We ran PBE0-D3(BJ) on the gas-phase reaction Sn(iBu)4 → Sn(iBu)3 + iBu and found that its r(Sn-C), leaving ligand, reactant geometry is 2.166 Å, its total Wiberg-Mayer bond index to the leaving ligand is 0.86, its reciprocal of the compliance constant of the bond that breaks is 198 N/m, its Q_Bader(L), L = leaving ligand, reactant geometry is -0.38 e and its electronic bond dissociation energy without fragment relaxation is 320 kJ/mol. When the gas-phase reaction SnEtCl3 → SnCl3 + Et is calculated with PBE0-D3(BJ), the r(Sn-C), leaving ligand, reactant geometry is 2.131 Å, the total Wiberg-Mayer bond index to the leaving ligand is 0.84, the reciprocal of the compliance constant of the bond that breaks is 208 N/m, the Q_Bader(L), L = leaving ligand, reactant geometry is -0.20 e and the electronic bond dissociation energy without fragment relaxation is 298 kJ/mol. When the gas-phase reaction SnMe3(CH2Ph) → SnMe3 + CH2Ph is calculated with PBE0-D3(BJ), the r(Sn-C), leaving ligand, reactant geometry is 2.177 Å, the total Wiberg-Mayer bond index to the leaving ligand is 0.80, the reciprocal of the compliance constant of the bond that breaks is 189 N/m, the Q_Bader(L), L = leaving ligand, reactant geometry is -0.42 e and the electronic bond dissociation energy without fragment relaxation is 296 kJ/mol.